Computed values

Within r2SCAN, CsRb$_5$BaSi$_8$O$_{20}$ (Pm) is found to have a net spin moment of 0.0 μ_B/atom. Within HSE06+D3, BTe (P-3m1) is found to have a theoretical minimum vertical gap between the valence and conduction bands of 3.09 eV and a ρ of 5.85 g/cm3. Within r2SCAN, MnCrNbO$_6$ (P312) is found to have a formation enthalpy of -2.5 eV atom⁻¹. Within r2SCAN, Sc$_3$Os$_3$Ge$_2$B (P-62m) is found to have a net spin moment of 0.0 μ_B/atom. Mg4VO5 (R-3m) (temperature: 300) was studied in r2SCAN+U (remark: without scattering by spins), where its maximum directional κ$_L$ at 300 K from the r2SCAN+U phonon Boltzmann transport equation equals 30.40 W m-1 K-1, its directionally averaged isotopically pure lattice thermal conductivity κ$_{lat}$ at 300 K from the Boltzmann transport equation with r²SCAN+U equals 28.76 W m-1 K-1, its κ$_{ph}$,a (300 K, r2SCAN+U BTE) equals 30.40 W m-1 K-1, its lattice thermal conductivity along the b axis at 300 K (BTE, r2SCAN+U) equals 30.40 W m-1 K-1 and its lattice thermal conductivity along the c axis at 300 K (BTE, r2SCAN+U) equals 17.91 W m-1 K-1. Within r2SCAN, Ga$_3$GeCN$_3$ (Pmn2$_1$) is found to have a cell volume per atom of 12 Å³/atom. BeGaAsTe (Pmn2$_1$) was studied in r2SCAN, where its clamped-ion permittivity ε$_∞$ computed with the r2SCAN functional equals 8.98. The (112) surface plane of Na$_2$LiMg$_2$In$_3$ (P-4m2) was studied in r2SCAN, where its specific surface energy equals 0.5 J m-2.